Calculated properties

Formula & Case & Theory & Remark & Stable charge state q for any E$_F$ in the a-InGa$_3$Zn$_2$O$_8$ gap [e] \\
\hline
Si-on-Al substitutional defect near the amorphous Al$_2$O$_3$/amorphous InGa$_3$Zn$_2$O$_8$ heterointerface & within a-Al$_2$O$_3$, 1.9 Å beyond interface 2, first shell of 4 O & DFT-HSE06 & one site in one model; shallow levels aren't counted & 1 \\